Computed values

r2SCAN+D3(BJ)-ATM gives Th$_3$Au$_4$ intermetallic (R$\bar{3}$) an electronic DOS in a window of about ±0.4 eV centered on the Fermi energy of 0.882 states/eV per atom.
DFT (PBEsol) gives the indium gallium aluminum antimonide InGaAlSb$_3$ (P3m1) an a-axis length of 4.434 Å, a c-axis lattice parameter of 10.87 Å, a calculated density of 5.178 g/cm^3, an average nearest-neighbor distance ⟨d$_{NN}$⟩ of 2.684 Å and a shortest nearest-neighbor distance of 2.659 Å.
DFT (PBE) predicts that As substituting for Se (site 1 of 2) in Zn3SSe2 (P3m1) (1 in 8) (remark: doubtful: the moment doesn't fit the electron count, so bands are partly filled on this k-mesh) has a total spin moment per cell of 0.556 μ_B and a maximum local spin moment of 0.115 μ_B.
SevenNet-l3i5 (machine-learned potential) predicts that a neutral In vacancy in InAlO3 (R32) (40-atom cell, from the pure elements) has an E$_{form}$ of 6.68 eV.
EAM (force field) predicts that a (100) slab of Fe$_3$Ni$_2$ intermetallic (C2/m) (film thickness 11.6 Å) has a surface energy of 1.94 J m⁻².
PET-OMAD-S+D3(BJ) (machine-learned potential) gives a Mg-on-Al substitution in Al$_4$AsPSb$_2$ (P$\bar{4}$2m) (on 1 of 16 sublattice sites) a substitution energy of 0.21 eV.
DFT (PBE) predicts that 2H-AuAlO2 (P63/mmc) has an a-axis length of 2.939 Å, a c-axis lattice parameter of 12.42 Å, a calculated density of 9.150 g/cm^3, an average nearest-neighbor distance ⟨d$_{NN}$⟩ of 1.997 Å and a shortest nearest-neighbor distance of 1.946 Å.
In the lab, BN (cubic, F-43m) shows an electron affinity of -0.3 eV. revPBE gives an isolated sheet of BN (Fmm2) (2-layer-thick film) an E$_{vac}$ − E$_{CBM}$ of 1.46 eV.
WC gives Ru$_2$PtNi intermetallic (P4mm) (remark: doubtful: it includes the strain energy of another functional's geometry) a formation energy per atom of 0.03 eV atom⁻¹.
DFT (r2SCAN) gives the (100) surface of Ga2Al3Sb5 (Imm2) (8.7 Å film) an E$_{vac}$ − E$_{VBM}$ of 4.96 eV.
DFT (PBEsol) predicts that the (100) surface of HfZrO4 (P21) (10.1 Å film) has an E$_{vac}$ − E$_{CBM}$ of 3.77 eV.
Stillinger-Weber (force field) predicts that SSe$_2$TeZn$_4$ (P$\bar{4}$2m) has a bulk modulus of 76 GPa.